First-principles data

According to PBE+D3(BJ), LiSe2O2Cl in Imm2 (in the unit cell of LiS2O2Cl) has a lowest optical phonon at the zone centre (negative if imaginary) of -80.00 cm⁻¹.
At the r²SCAN level, LiMnRhO4 in Imma shows a theoretical band gap of 0.8 eV.
According to PBE, TiTaO4 in R-3m has a density of states within about 0.2 eV of the Fermi level of 0.711 states/eV per atom, a spin polarisation near the Fermi level of 95.61 % and a largest spin moment on one atom of 0.807 μB.
According to PW91, Li8VO6 in R-3 (+2.25% biaxial strain in the (0001) plane) has a net moment of 0.1 μB/atom.
According to SevenNet-l3i5+D3(BJ) (machine-learned potential), MgCdHf2O6 in R3 has a lowest optical phonon at the zone centre (negative if imaginary) of 106.3 cm⁻¹.
At the HSE06@PBE level, Mg3SbH3 in Pm-3m shows a theoretical band gap of 2.2 eV.
According to PBEsol, MnCo in P-6m2 (+3% strain along [0001], no Poisson relaxation) has a density of states within about 0.2 eV of the Fermi level of 1.391 states/eV per atom, a mean Fermi velocity of 3.084 10⁵ m/s, an energy relative to the unstrained cell of 15.68 meV/atom and a uniaxial stress, positive in tension of 16.21 GPa.
According to PBEsol, Sn2SiGeO8 in Cmmm has a mean electron mass of 0.23 m_e.